First-principles data

Ca<sub>4</sub>Ta<sub>2</sub>O<sub>9</sub> [P-3c1] by DD-r²SCANH with spin-orbit coupling → lowest direct band-to-band transition energy minus band gap in DD-r2SCANH 0.00 eV